HfGeO4 (Cmmm) by SCAN => effective mass of electrons 0.33 m0
Si3C2 (R3m), -4.5% biaxial strain parallel to (0001), zero out-of-plane strain by LDA => near-Fermi-level density of states (DOS, window half-width ≈ 0.2 eV) 0.110 states/eV per atom
orthorhombic MgGeN2, (100)-plane biaxial strain: +3% by LDA => longest center-to-vertex distance in the N coordination polyhedron 2.135 angstrom, out-of-plane strain normal to (100) -2.152 %
ZrWMo (Imma) by r²SCAN => calculated band-gap energy 0.00 eV